First-principles data

SnCoGe [F-43m] | LDA (remark: doubtful: it includes the strain energy of another functional's geometry) | formation energy -0.2 eV/atom
Ag₄Cd₂SnPbTe₈ [Amm2] | SevenNet-l3i5 (machine-learned potential) | formation energy -0.2 eV/atom
Ti₂C [Pnma] | SevenNet-l3i5 (machine-learned potential) | formation energy -0.7 eV/atom
La2Te3MoO12 [Pnma] | PBEsol | formation energy -2.1 eV/atom
CsSnSb [C2/m] | r2SCAN+SOC (remark: doubtful: it includes the strain energy of another functional's geometry) | formation energy -0.4 eV/atom
In₂GaS₄ [P2₁/m] | rev-vdW-DF2 | formation energy -0.6 eV/atom
Rb₂TcBr₂I₄ [C2/m] | MACE-MPA-0 (machine-learned potential) | formation energy -1.0 eV/atom
Cd₆Se₄TeS [C222] | PBEsol (remark: doubtful: it relaxed to a cell whose proportions differ from the given one's by over 8%) | formation energy -0.5 eV/atom
CdZnS₂ [Pmc2₁] | PBEsol | formation energy -0.7 eV/atom
BeZn₃Se₄ [R3m] | PBEsol | formation energy -0.7 eV/atom
Nb₂W₃Mo₄ [P3̄m1] | PET-OMat-S (machine-learned potential) | formation energy -0.1 eV/atom
Sr₂InGa₃O₈ [R3̄m] | HSE06 | formation energy -2.1 eV/atom
PbSn4Se5 [C2/m] | LAK (remark: doubtful: it includes the strain energy of another functional's geometry) | formation energy -0.4 eV/atom
FeCoPdNi [P4mm] | HSE06 (remark: doubtful: it includes the strain energy of another functional's geometry) | formation energy -0.2 eV/atom
NaZn₂InS₄ [Cm] | PBEsol | formation energy -0.8 eV/atom
Ni₄Cu₃ [I4/mmm] | PBEsol | formation energy 0.0 eV/atom